Calculated properties

Pca2_1 ZrO2 (111) slab in vacuum (5 cation layers), polarization along c, H2O adsorbed on both sides, 6 per side per 46 Å² surface cell
functional: r2SCAN on r2SCAN+rVV10 geometries
remark: not checked against measurements; some molecules are loosely bound and turn easily; sensitive to the arrangement of H
ΔE_vac (P+ surface minus P− surface): -2.75 eV

Pca2_1 HfO2 (001) slab in vacuum (4 cation layers), P ∥ c, 2 H2O(ads) per face and 1 H⁺ transferred (+ face → − face) per 26 Å² cell
functional: r2SCAN on r2SCAN+rVV10 geometries
remark: not checked against measurements; sensitive to the arrangement of H
ΔE_vac (P+ surface minus P− surface): 0.55 eV

a free-standing (011) film of 6 cation layers cut from polar orthorhombic (Pca21) Hf0.5Zr0.5O2, polar axis c, Hf and Zr in alternate planes, with 3 H2O taken up on each face and 1 × (H⁺ taken off on the positive face and H⁺ added on the negative face) per 37 Å² cell
functional: LDA on r2SCAN+rVV10 geometries
remark: not checked against measurements; some molecules are loosely bound and turn easily; sensitive to the arrangement of H
ΔE_vac (P+ surface minus P− surface): -0.37 eV

freestanding AlN thin film with (0001) orientation and 10 cation layers derived from the wurtzite structure (P63mc), 2×2 in-plane supercell, A = 33 Å², 3 OH⁻ added to the positive termination and an equal number of H⁺ to the negative one
functional: r2SCAN+rVV10
remark: not checked against measurements; sensitive to the arrangement of H
ΔE_vac (P+ surface minus P− surface): 2.73 eV